Q: What does DFT-r2SCAN give for Yb3Au4 (R-3)?
A: The net magnetic moment is 0.0 μB per atom.